Computed values

Within r²SCAN+SOC, the PdZn5 (010) surface (Cmmm) (11.5 Å film) is found to have a work function of 4.4 eV. the Co2ZnSn4 (10-11) surface (R-3m) (3.6 Å film) was studied in optPBE-vdW, where its work function equals 4.4 eV. Within DFT (PBEsol), the Pd2Al (100) surface (Pnma) (5.4 Å film) is found to have a work function of 4.5 eV. Within DFT (r2SCAN), a tantalum-for-niobium substitution in a sheet of NbTe3 (1 in 8) is found to have a work function of 4.9 eV. the WCuAl (0001) surface (P3_112) (10.6 Å film) was studied in r²SCAN+SOC, where its work function equals 4.6 eV. the Sc4Rh2Ga (0001) surface (R-3m) (21.8 Å film) was studied in HISS, where its work function equals 2.7 eV. the SrCu2Si2 (100) surface (I4/mmm) (8.3 Å film) was studied in SOGGA, where its work function equals 3.8 eV. the TaW4 (100) surface (I4/m) (17.8 Å film) was studied in MGGAC, where its work function equals 4.4 eV. the Ti6CuGa2 (10-10) surface (P-62m) (18.8 Å film) was studied in HSEsol, where its work function equals 4.1 eV. Within DFT (PBEsol), a (100) film of NbNi8 (about 11 Å thick ({110} on the underlying cubic axes), with Pd for the outermost Ni) is found to have a work function of 4.9 eV. the Mo4Rh5Zn (101) surface (P4/mmm) (8.1 Å film) was studied in DFT (r2SCAN), where its work function equals 4.2 eV. the MgSc4PtCu2 (10-10) surface (R-3m) (6.7 Å film) was studied in DFT (PBEsol), where its work function equals 3.4 eV. the Ti5AuIn4 (110) surface (P4/mmm) (8.3 Å film) was studied in DFT (r2SCAN), where its work function equals 4.2 eV. Within DFT (r2SCAN), the Mn2Pt6Ni (001) surface (Fmmm) (11.6 Å film) (remark: not the ground state; doubtful) is found to have a work function of 5.1 eV. Within WC, the La2Au6Al (11-20) surface (P-3m1) (12.5 Å film) is found to have a work function of 4.2 eV. Within hybrid DFT (HSE06), the (110) surface of MnPt2Al (P4/mmm) (8.0 Å film) (remark: not the ground state) is found to have a work function of 4.6 eV. the Hf2CuGe2 (010) surface (C2/m) (7.6 Å film) was studied in DFT (r2SCAN), where its work function equals 4.3 eV. Within DFT (PBEsol), the TaSn2 (0001) surface (P6_222) (12.3 Å film) is found to have a work function of 4.3 eV. Within HSEsol, the Hf2Zr3Rh3 (100) surface (Immm) (8.5 Å film) is found to have a work function of 3.9 eV. Within DFT (r2SCAN), a (100) slab of MgLa2P2 (about 12 Å thick (on the ordered crystal's own axes), with Sc for the outermost La) is found to have a work function of 3.4 eV. Within DFT (LDA), the CaNiSi3 (100) surface (I4mm) (4.0 Å film) is found to have a work function of 4.1 eV. the ThOsSi3 (100) surface (I4mm) (8.4 Å film) was studied in DFT (r2SCAN), where its work function equals 4.1 eV. Within DFT (r2SCAN), the VFe2Pt2 (110) surface (C2/m) (9.5 Å film) (remark: doubtful) is found to have a work function of 4.7 eV. Within DFT (r2SCAN), the MnPt5Ni6 (010) surface (Cmmm) (16.8 Å film) (remark: doubtful) is found to have a work function of 5.1 eV. Within DFT (r2SCAN), the Y8InSe4 (101) surface (I4/m) (7.5 Å film) is found to have a work function of 2.9 eV. the Mg2LaPd2 (100) surface (I4/mmm) (10.3 Å film) was studied in optB88-vdW, where its work function equals 3.5 eV. the Ca2Sc2Sb2P (100) surface (I4/mmm) (7.2 Å film) was studied in r²SCAN+SOC, where its work function equals 3.3 eV. the Sc4S (10-11) surface (R-3m) (11.7 Å film) was studied in r²SCAN+rVV10, where its work function equals 2.9 eV. Within r²SCAN+SOC, the L21 ScPt2In (110) surface (11.5 Å film) is found to have a work function of 4.2 eV. the Co2PtNiCu4 (11-20) surface (P3m1) (5.1 Å film) was studied in DFT (PBEsol), where its work function equals 4.7 eV. Within hybrid DFT (HSE06), the (001) surface of GdRu2B2 (Fddd) (9.7 Å film) is found to have a work function of 3.4 eV. the Ta2NbMo8 (100) surface (C2/m) (7.8 Å film) was studied in HSE12s, where its work function equals 4.1 eV.